Within PBEsol, In2Al2NAs3 [Pmm2] is found to have a density of states within about 0.2 eV of the Fermi level of 0.033 states/eV per atom.

Within HSE06, ordered LuTa0.5Nb0.5N2O [Pm] is found to have a mean distance from the Lu site to its 8 nearest neighbours of 2.477 Å.

Al5NPAs3 [R3m] (at 1.5 GPa) was studied in HSE12s, where its calculated smallest direct gap equals 0.615 eV.

Rb3Ag3As2 [R-3m] was studied in r2SCAN, where its energy of formation equals -0.44 eV per atom.

Mo3VTe8 [Pmm2] was studied in r2SCAN+rVV10, where its density of states within about 0.4 eV of the Fermi level equals 0.345 states/eV per atom, its spin polarisation near the Fermi level equals -11.95 %, its shear modulus (Hill average) equals 25.88 GPa, its Young's modulus (Hill average) equals 63.01 GPa, its largest spin moment on one atom equals 1.247 μB and its Poisson's ratio (Hill average) equals 0.217.

Within r2SCAN+rVV10, Ag2FeCuP2O8 [P-4] (+3% uniaxial strain along [001], other dimensions held) is found to have a largest spin moment on one atom of 3.637 μB.

Within PBEsol, CrAsSiO [Pmmn] (spins parallel) is found to have a volume of 16.2 Å³ per atom.

ThRhAs [F-43m] (on the lattice of ThRhSb) was studied in MACE-MPA-0 (machine-learned potential), where its longitudinal speed of sound in a polycrystal equals 2.760 km/s, its transverse speed of sound in a polycrystal equals 1.159 km/s and its elastic Debye temperature equals 133.7 K.